First-principles data

| formula | symmetry | theory | surface energy of the lowest termination of the easiest face [J/m²] | work function of the lowest termination of the easiest face [eV] |
|---|---|---|---|---|
| Y2BiO2 | I4/mmm, no. 139 | r2SCAN+rVV10 | 0.99 | 3.54 |
| τ7-Fe2Al3Si3 | - | DFT-r2SCAN | 1.45 | 4.39 |
| Mn3Fe2Ge3 | P63/mcm, no. 193 | DFT-r2SCAN | 0.98 | 4.52 |
| Y5ZrN6 | C2/m, no. 12 | DFT-r2SCAN | 1.21 | 1.88 |
| Y2Zr2N3 | C2/m | DFT-PBEsol | 1.37 | 2.99 |
| CsPdAs | Immm | DFT-r2SCAN | 0.15 | 1.87 |
| Hf3Bi2Sb | Cmcm, no. 63 | r2SCAN+rVV10 | 0.77 | 4.42 |
| YCu9Si2 | I41/amd, no. 141 | DFT-r2SCAN | 1.48 | 3.75 |